At the r2SCAN+rVV10 level, a single nitrogen atom on the (100) face of iridium shows a closest Ir separation at the diffusion saddle point (lowest-barrier hop) of 1.87 Å, an adatom height at the transition state of the easiest hop, relative to the clean surface's outermost atom of 1.20 Å, a net atomic charge from Bader analysis at the saddle of the easiest hop of -0.72 e and an absolute Hirshfeld spin moment of the adatom at the saddle point of the easiest hop of 0.00 μ_B.